First-principles data

rev-vdW-DF2 gives the band of the bend of SiH bonded to three Si (the lower in wavenumber of 2 such; 2 modes per cell) at the reacting site after the step Si2H6(g) → SiH3* + SiH3* (at two bonded surface atoms (bare Ge and bare Ge)) on otherwise H-covered Si(110) (1.3 nm² cell) (remark: the product may have lower forms) an intensity-weighted average harmonic wavenumber of 591 cm^-1.

PBEsol gives calcium- and titanium-codoped wurtzite GaN, with 25% and 25% of cation sites occupied, respectively (fully relaxed, single Ga₂₄Ca₁₂Ti₁₂N₄₈ SQS) (remark: not checked against measurements) a c-axis longitudinal acoustic velocity with piezoelectric stiffening of 6.60 km s⁻¹.